harmonic transition-state theory on optB88-vdW//rev-vdW-DF2 predicts that the reaction MoH2Cp2* → MoHCp2* + H* on Mo(110) precovered with 4.6 H per nm² (1.75 nm² cell) (remark: the same calculation in rev-vdW-DF2 missed its lab check on clean surfaces' barriers; an adsorbate's ring lies on the surface, and has nearly left its metal; may be too fast, as any rise to the separated fragments isn't counted) has a log₁₀ of the forward rate constant kf (s⁻¹) at 200 °C of 12.2, a log₁₀ of the forward rate constant kf (s⁻¹) at 300 °C of 12.4 and a log₁₀ of the forward rate constant kf (s⁻¹) at 400 °C of 12.5.

harmonic transition-state theory on rev-vdW-DF2 gives W(cyclo-CCHCHCHCHCH)(C6H6)* → W(C6H6)* + cyclo-CCHCHCHCHCH* on W(110) (remark: this method missed its lab check on barriers; an adsorbate's ring lies on the surface, and has nearly left its metal) a log₁₀ of the forward rate constant kf (s⁻¹) at 200 °C of 2.4, a log₁₀ of the forward rate constant kf (s⁻¹) at 300 °C of 4.4, a log₁₀ of the forward rate constant kf (s⁻¹) at 400 °C of 5.8 and a log₁₀(k_−1/s⁻¹), reverse step, per site with θ = 1 for each reacting adsorbate, T = 300 °C of 6.3.

harmonic transition-state theory on r2SCAN+rVV10//rev-vdW-DF2 predicts that the reaction Co(EtCp)2* + O* → Co(EtCp)* + cyclo[C(CH2CH3)(O)CHCHCHCH]* on Co(0001) (remark: the same calculation in rev-vdW-DF2 missed its lab check on barriers; its magnetic state may differ from rev-vdW-DF2's; the program warned about an electronic state; the path may rise further; only an estimate, as no saddle converged) has a log10 of the forward rate coefficient in s⁻¹ per surface site at 200 °C, for unit coverages of the reactants of -4.5, a log10 of the forward rate coefficient in s⁻¹ per surface site at 300 °C, for unit coverages of the reactants of -1.6, a log10 of the forward rate coefficient in s⁻¹ per surface site at 400 °C, for unit coverages of the reactants of 0.5 and a log₁₀(k_−1/s⁻¹), reverse step, per site with θ = 1 for each reacting adsorbate, T = 300 °C of -8.5.

harmonic transition-state theory on r2SCAN+rVV10//rev-vdW-DF2 gives the reaction Zr(CH3)2(Cp)* → Zr(CH3)(Cp)* + CH3* on Al-terminated D023-ZrAl3(110) (remark: the same calculation in rev-vdW-DF2 missed its lab check on barriers) a log₁₀ of the forward rate constant kf (s⁻¹) at 200 °C of 9.6, a log₁₀ of the forward rate constant kf (s⁻¹) at 300 °C of 10.2, a log₁₀ of the forward rate constant kf (s⁻¹) at 400 °C of 10.6 and a log₁₀(k_−1/s⁻¹), reverse step, per site with θ = 1 for each reacting adsorbate, T = 300 °C of 6.4.

harmonic transition-state theory on optB88-vdW//rev-vdW-DF2 gives the reaction AlH(CH3)2Cl* → AlH(CH3)Cl* + CH3* on Al/Cu-terminated θ-CuAl2(101) (remark: the same calculation in rev-vdW-DF2 missed its lab check on barriers; a bond is so stretched that an adsorbate may be little more than its pieces; the barrier may be far too high, as the path may not begin at the reactant's lowest pose) a log₁₀ of the forward rate constant kf (s⁻¹) at 200 °C of 4.0, a log₁₀ of the forward rate constant kf (s⁻¹) at 300 °C of 5.5 and a log₁₀ of the forward rate constant kf (s⁻¹) at 400 °C of 6.5.

harmonic transition-state theory on rev-vdW-DF2 gives the elementary step Ir(hfac)(CO)2* → Ir(CF3C(O)CC(CF3)O)(CO)2* + H* on NH-precovered Ir(211) (7.7 NH/nm²) (1.82 nm² cell, hfac: hexafluoroacetylacetonate) (remark: this method missed its lab check on clean surfaces' barriers; an adsorbed state may be short-lived; it may split as it lands; the barrier may be far too high, as the path may not begin at the reactant's lowest pose; may be too fast, as any rise to the separated fragments isn't counted) a log₁₀ of the forward rate constant kf (s⁻¹) at 200 °C of -1.3, a log₁₀ of the forward rate constant kf (s⁻¹) at 300 °C of 1.0 and a log₁₀ of the forward rate constant kf (s⁻¹) at 400 °C of 2.7.

harmonic transition-state theory on RPBE//rev-vdW-DF2 gives the reaction HCOOH* → HCOO* + H* on Ru(0001) precovered with 5.9 CO per nm² (1.02 nm² cell) (remark: the reactant is unbound in this method, so this means little) a log₁₀ of the forward rate constant kf (s⁻¹) at 200 °C of 13.0, a log₁₀ of the forward rate constant kf (s⁻¹) at 300 °C of 13.1 and a log₁₀ of the forward rate constant kf (s⁻¹) at 400 °C of 13.1.

harmonic transition-state theory on RPBE//rev-vdW-DF2 gives the reaction SiN(C(CH3)(NCH3))(CH3)* → Me-amd* + Si* on Co/Si-terminated CoSi2(110) (Me-amd: N,N'-dimethylacetamidinate) a log₁₀ of the forward rate constant kf (s⁻¹) at 200 °C of 0.6, a log₁₀ of the forward rate constant kf (s⁻¹) at 300 °C of 2.5, a log₁₀ of the forward rate constant kf (s⁻¹) at 400 °C of 3.9 and a log₁₀(k_−1/s⁻¹), reverse step, per site with θ = 1 for each reacting adsorbate, T = 300 °C of 6.3.

harmonic transition-state theory on optB88-vdW//rev-vdW-DF2 gives the reaction Sc(acac)3* → Sc(acac)2* + acac* on Al/Sc-terminated Al3Sc(111) precovered with 4.9 CH3 per nm² (2.03 nm² cell, acac: acetylacetonate) (remark: the same calculation in rev-vdW-DF2 missed its lab check on clean surfaces' barriers; DFT didn't follow the whole path; may be too fast, as any rise to the separated fragments isn't counted) a log₁₀ of the forward rate constant kf (s⁻¹) at 200 °C of 3.2, a log₁₀ of the forward rate constant kf (s⁻¹) at 300 °C of 5.0, a log₁₀ of the forward rate constant kf (s⁻¹) at 400 °C of 6.2 and a decadic logarithm of the reactive sticking coefficient at 300 °C in the absence of blocking by the layer of -1.9.

harmonic transition-state theory on RPBE//rev-vdW-DF2 gives the reaction SiHCl3* → SiHCl2* + Cl* on Si-terminated tetragonal WSi2(112) precovered with 14.5 Si per nm² (1.24 nm² cell) (remark: an adsorbed state may be short-lived; the search may have missed a lower arrangement of the layer; the saddle is mainly another motion than the bond's breaking; the reactant is unbound in this method, so this means little) a log₁₀ of the forward rate constant kf (s⁻¹) at 200 °C of 5.5, a log₁₀ of the forward rate constant kf (s⁻¹) at 300 °C of 6.7 and a log₁₀ of the forward rate constant kf (s⁻¹) at 400 °C of 7.5.

harmonic transition-state theory on RPBE//rev-vdW-DF2 predicts that the reaction Ti(CH3)2Cp2* + H* → Ti(CH3)Cp2* + CH4* on Si-terminated C49-TiSi2(021) (axes a < c < b) (remark: the saddle is only one stage's, and another may be higher; the barrier may be far too high, as the path may not begin at the reactant's lowest pose; DFT didn't follow the whole path) has a log10 of the forward rate coefficient in s⁻¹ per surface site at 200 °C, for unit coverages of the reactants of 4.4, a log10 of the forward rate coefficient in s⁻¹ per surface site at 300 °C, for unit coverages of the reactants of 6.1, a log10 of the forward rate coefficient in s⁻¹ per surface site at 400 °C, for unit coverages of the reactants of 7.3 and a log₁₀(k_−1/s⁻¹), reverse step, per site with θ = 1 for each reacting adsorbate, T = 300 °C of -1.0.

harmonic transition-state theory on RPBE//rev-vdW-DF2 gives the reaction Ni(acac)2* → Ni(acac)* + acac* on Al/Ni-terminated NiAl(110) precovered with 3.0 C2H5 per nm² (1.64 nm² cell, acac: acetylacetonate) (remark: the path may rise further; only an estimate, as no saddle converged; may be too fast, as any rise to the separated fragments isn't counted; the reactant is unbound in this method, so this means little) a log₁₀ of the forward rate constant kf (s⁻¹) at 200 °C of 2.5, a log₁₀ of the forward rate constant kf (s⁻¹) at 300 °C of 4.1 and a log₁₀ of the forward rate constant kf (s⁻¹) at 400 °C of 5.2.

harmonic transition-state theory on r2SCAN+rVV10//rev-vdW-DF2 gives the reaction Ni(tmeda)(C2H4)Cl* → Ni(tmeda)Cl* + C2H4* on Ni(111) (tmeda: tetramethylethylenediamine) (remark: the same calculation in rev-vdW-DF2 missed its lab check on barriers; the path may rise further; only an estimate, as no saddle converged; further bonds break past the saddle) a log₁₀ of the forward rate constant kf (s⁻¹) at 200 °C of 7.8, a log₁₀ of the forward rate constant kf (s⁻¹) at 300 °C of 8.7, a log₁₀ of the forward rate constant kf (s⁻¹) at 400 °C of 9.4 and a log₁₀(k_−1/s⁻¹), reverse step, per site with θ = 1 for each reacting adsorbate, T = 300 °C of 2.6.

harmonic transition-state theory on RPBE//rev-vdW-DF2 gives the reaction Rh(Me-amd)(CO)2* → Rh(CO)2* + Me-amd* on Rh(111) precovered with 10.2 H per nm² (1.57 nm² cell, Me-amd: N,N'-dimethylacetamidinate) (remark: a ligand is bound by another atom than usual; the barrier may be far too high, as the path may not begin at the reactant's lowest pose; DFT didn't follow the whole path; may be too fast, as any rise to the separated fragments isn't counted) a log₁₀ of the forward rate constant kf (s⁻¹) at 200 °C of 7.1, a log₁₀ of the forward rate constant kf (s⁻¹) at 300 °C of 8.0 and a log₁₀ of the forward rate constant kf (s⁻¹) at 400 °C of 8.7.

harmonic transition-state theory on rev-vdW-DF2 gives adsorbed Al(CH3)I2 → adsorbed Al(CH3)I + adsorbed I on η2-CuAl(001) with Al/Cu termination, lattice axes labelled so that b < c < a (remark: this method missed its lab check on barriers; the saddle has no imaginary mode on a rigid slab) a log₁₀ of the forward rate constant kf (s⁻¹) at 200 °C of 9.1, a log₁₀ of the forward rate constant kf (s⁻¹) at 300 °C of 9.7, a log₁₀ of the forward rate constant kf (s⁻¹) at 400 °C of 10.2, a log₁₀(k_−1/s⁻¹), reverse step, per site with θ = 1 for each reacting adsorbate, T = 300 °C of 10.1 and a log10 γ at 300 °C, γ = reaction probability per gas-surface collision of 0.0.

harmonic transition-state theory on RPBE//rev-vdW-DF2 predicts that SiBr2I2* → SiBr2I* + I* on Si-terminated ZrSi2(021) (c < a < b) (remark: the reactant is unbound in this method, so this means little) has a log₁₀ of the forward rate constant kf (s⁻¹) at 200 °C of 12.0, a log₁₀ of the forward rate constant kf (s⁻¹) at 300 °C of 12.0 and a log₁₀ of the forward rate constant kf (s⁻¹) at 400 °C of 12.1.